{"formula": "B_C + H near the SiO2/4H-SiC interface on the (11-20) face", "case": "2.2 Å deep in the 4H-SiC, measured from interface 1", "xc": "r²SCAN", "remark": "one site in one model; one charge is only metastable; the same calculation in HSE06 missed its lab check", "defect level (0/-1) above E_V of 4H-SiC [eV]": 2.71}